First-principles data

hydroxylated monoclinic HfO2(001), with 7.6 bridging OH per nm², recoil ejection of OH from the surface, kick along the outward normal to the group OH as a whole, which has 2 O-Hf bonds to the surface and whose O lies 0.51 Å below the highest atom, 1.06 nm² cell at 0 K / r2SCAN molecular dynamics (remark: not checked against measurements) / est. post-escape outward K.E. of OH (recoil energy 7.952 eV) 0.40 eV / est. post-escape outward K.E. of OH (recoil energy 8.86 eV) 1.43 eV
α-cristobalite SiO2(101) with 4.9 single silanols per nm², recoil ejection of OH from the surface, kick along the outward normal to the group OH as a whole, which has 1 O-Si bond to the surface and whose O lies 0.18 Å below the highest atom, 1.63 nm² cell at 0 K / r2SCAN molecular dynamics (remark: not checked against measurements) / est. post-escape outward K.E. of OH (recoil energy 7.357 eV) 0.24 eV / est. post-escape outward K.E. of OH (recoil energy 8.91 eV) 2.06 eV